Calculated properties

At the HSE06 level, SrCaLa4C2Sn2 (I4/mmm) (remark: doubtful: the cell and its end members may not have kept one structure) shows a formation energy referenced to the P4/mmm phases of CaLa2CSn and SrLa2CSn of 2.582 meV per atom.